Computed values

Within hybrid DFT (HSE06), tetragonal Mo5Ge2Si3 (space group P4/mmm) (remark: doubtful: it includes the strain energy of another functional's geometry) is found to have an E_form of 0.07 eV per atom.
tetragonal Y3Li2Ag intermetallic (space group P4/mmm) was studied in hybrid DFT (HSE06), where its E_form equals -0.05 eV per atom.
tetragonal hafnium ruthenium copper silicide (HfRuCuSi2) (space group I-4m2) was studied in DFT (r2SCAN), where its E_form equals -0.56 eV per atom.
Within hybrid DFT (HSE06), hexagonal barium aluminum silicide (Ba2Al3Si) (space group P-6m2) is found to have an E_form of -0.32 eV per atom.